PBEsol predicts that LaCuGa2Al4 [P4/mmm] has a heat of formation of -0.41 eV atom⁻¹.
PBEsol gives YSc2InN4 [P4mm] (+0.75% biaxial strain in the (001) plane) a V/N of 12.5 Å^3/atom.
PET-MAD-S 1.6 (machine-learned potential) predicts that ZrIr5P [P4/mmm] has a second-order elastic constant C44 of 98.57 GPa, a Voigt-Reuss-Hill Poisson ratio ν_VRH of 0.279, a longitudinal sound speed in the polycrystalline material of 4.976 km/s, a shear sound speed (polycrystalline) of 2.757 km/s and an elastic Debye temperature θD of 369.9 K.
HSE06 predicts that CuSi2 [P4/mmm] has a heat of formation of 0.31 eV atom⁻¹.
MS2 predicts that ZrPd2Cd [Fm-3m] has a V/N of 17.4 Å^3/atom.
SCAN0 predicts that AlBPSb [P3m1] ((0001) in-plane biaxial strain of +2%) has a theoretical lowest direct band-gap energy E_dir of 2.310 eV.
r2SCAN predicts that Ca3ZnO4 [Cmmm] has a maximum first-shell Zn–neighbour separation r_max of 2.334 angstrom.
r2SCAN gives Sc3TiAu4 [P4/mmm] (in the Sc3TiIr4 lattice) an average DOS within approximately ±0.2 eV of the Fermi level of 0.794 states/eV per atom.
PBEsol predicts that Rb2SnBr6 [I4/m] has a V/N of 33.4 Å^3/atom.
PET-OMAD-S (machine-learned potential) predicts that Y3ZrSn2 [P-4m2] has an isotropic shear modulus μ (Hill approximation) of 32.34 GPa, a Young's modulus E in the Hill approximation of 83.12 GPa, a second-order elastic constant C11 of 95.62 GPa, a second-order elastic constant C12 of 56.12 GPa, a second-order elastic constant C13 of 34.86 GPa and a second-order elastic constant C33 of 139.0 GPa.
vdW-DF-cx predicts that PtS2Cl2 [C2/m] (+1.6% uniaxial strain along [010]) has an elastic strain energy of 1.645 meV/atom and an axial stress under uniaxial loading (tensile positive) of 1.591 GPa.
r2SCAN gives Ti2MoZn [Fm-3m] a heat of formation of -0.18 eV atom⁻¹.
r2SCAN gives Cd4MnSe2Te3 [Imm2] (remark: not the ground state) a net magnetization of 0.50 Bohr magnetons per atom.
AM05 gives KNa2N9 [C2/m] a V/N of 17.0 Å^3/atom.
PBEsol predicts that FrBaF3 [R3c] (remark: doubtful) has a harmonic mean of the directional hole effective masses of 1.768 mₑ.
HSE06+BSE predicts that ScNbO4 [C2/c] has an Eb^exc of the direct-exciton ground state of 0.582 eV and a 589 nm refractive index with excitonic contributions included of 2.385.